Calculated properties

diamond cubic Si (space group Fd-3m)
functional: r²SCAN
average QTAIM charge of Si: 0.00 e

SrNiF5 (space group C2/c, #15)
functional: r²SCAN+U
average QTAIM charge of Sr: 1.75 e
average QTAIM charge of Ni: 1.77 e
average QTAIM charge of F: -0.70 e

La7Sn3 (space group C2/m)
functional: r²SCAN
average QTAIM charge of La: 0.78 e
average QTAIM charge of Sn: -1.82 e

M-SbOF
functional: r²SCAN+rVV10
average QTAIM charge of Sb: 2.08 e
average QTAIM charge of O: -1.29 e
average QTAIM charge of F: -0.79 e

Au5In (space group R32, #155)
functional: r²SCAN
average QTAIM charge of Au: -0.19 e
average QTAIM charge of In: 0.93 e

Y3NiPt8 (space group Cm, #8)
functional: r²SCAN
average QTAIM charge of Y: 1.82 e
average QTAIM charge of Ni: 0.16 e
average QTAIM charge of Pt: -0.70 e

Ti3MoNi (space group Cmcm)
functional: r²SCAN
average QTAIM charge of Ti: 0.90 e
average QTAIM charge of Mo: -1.31 e
average QTAIM charge of Ni: -1.39 e

LaNiAu2 (space group Cmcm, #63)
functional: r²SCAN
average QTAIM charge of La: 1.59 e
average QTAIM charge of Ni: -0.07 e
average QTAIM charge of Au: -0.76 e